| Compound | Space group | Case | Method | Remark | Average electron effective mass [m_e] |
|---|---|---|---|---|---|
| Ga2TeSe | C2/m | 2D sheet, 3-layer-thick film | PBEsol+D3(BJ) | - | 0.17 |
| Ca3MgTi4O12 | Pm | - | r²SCAN | doubtful | 0.97 |
| W2Mo3S10 | Cm | - | vdW-DF-cx | doubtful | 0.66 |
| CsRbAu2SSe | Pm | - | r²SCAN | - | 0.31 |
| MgZnTe2 | Pm | - | PBEsol | - | 0.13 |
| Ge3ZnO4 | Pm | - | r²SCAN+rVV10 | - | 0.44 |
| CsK2Br3 | P-3m1 | - | r²SCAN | - | 0.39 |
| double perovskite MgLa2PtO6 | - | - | LDA | doubtful | 1.92 |